Computed values

PBEsol run on monoclinic Al₆NbV (C2/m, monoclinic), external pressure of 8 GPa (remark: doubtful) finished: DOS near E_F (about ±0.2 eV) = 0.156 states/eV per atom
PBE run on orthorhombic Hg₂SrSi₂ (Imm2, orthorhombic) finished: DOS near E_F (about ±0.2 eV) = 0.307 states/eV per atom
rev-vdW-DF2 run on tetragonal Al₃Ru₃Ti₂ (P4̄m2, tetragonal) finished: DOS near E_F (about ±0.2 eV) = 0.497 states/eV per atom
r²SCAN run on monoclinic ordered W₀.₇₅Mo₀.₂₅ (P2/m, monoclinic) finished: DOS near E_F (about ±0.2 eV) = 0.417 states/eV per atom, average v_F = 8.117 10⁵ m/s
RPBE run on orthorhombic ordered In₀.₅Ga₀.₅Sb (Pmmn, orthorhombic) finished: DOS near E_F (about ±0.2 eV) = 0.391 states/eV per atom
revTPSS run on orthorhombic Ni₃Nb (Pmmn, orthorhombic), (010) in-plane biaxial strain of +1.2% finished: DOS near E_F (about ±0.2 eV) = 0.652 states/eV per atom
PBE run on monoclinic FeMnB₈ (P2/m, monoclinic), strained +1.5% in shear between [100] and [010] finished: DOS near E_F (about ±0.2 eV) = 0.191 states/eV per atom, spin polarization P close to the Fermi level = -12.06 %, largest local magnetic moment (spin contribution) = 0.504 μ_B, strain energy = 1.066 meV atom⁻¹, τ = 3.142 GPa
PBEsol run on Co3Pt2Ni3 (Pm), +1.5% uniaxial strain along [010] finished: DOS near E_F (about ±0.2 eV) = 1.171 states/eV per atom, spin polarization P close to the Fermi level = -71.02 %, largest local magnetic moment (spin contribution) = 1.800 μ_B, strain energy = 2.704 meV atom⁻¹, uniaxial tensile stress (negative in compression) = 4.578 GPa